Computed values

formula  symmetry  case  method  result
Pb3Te2Br2  C2/m  -1.5% (001) biaxial strain  r2SCAN  largest Pb–ligand distance in the first coordination shell 3.334 Å; out-of-plane strain ε⊥ for the (001) orientation 0.494 %
Ni4CuSn  C2/m  -  LDA (VWN)  calculated band gap 0.0 eV
PbNi2Br6  P-31m  -  rVV10  net spin moment 0.4 μB/atom
SrHg2P2  P-3m1  -  PBEsol  bulk elastic modulus 60 GPa
NbWSi3C5  P3m1  -  r2SCAN  mean atomic volume 12 Å³ per atom
CoNi5  P2/m  +1.5% biaxial strain in the (100) plane  LAK  net spin moment 0.9 μB/atom
Mn2Al3Ga3  P2/m  -  PBEsol+DMFT  calculated band gap 0.0 eV
CoPdGeSi3  R3m  -  PBEsol  frequency of the lowest Γ-point optical mode (negative values denote imaginary frequencies) 77.23 1/cm